{"compound": "Au4InAg", "space_group": "No. 146", "system": "biaxially strained by +2% in the (0001) plane, cell otherwise fixed", "method": "PBEsol", "average nearest-neighbor distance [Å]": 2.939, "shortest In–X distance (X in the first shell) [Å]": 2.946, "longest In bond length in the first coordination shell [Å]": 2.970}
{"compound": "Zr2Hf3", "space_group": "No. 166", "system": "in the unit cell of Zr2Ti3", "method": "PBEsol", "average nearest-neighbor distance [Å]": 2.871, "average nearest-neighbor distance at the 14-coordinate Hf site [Å]": 3.082}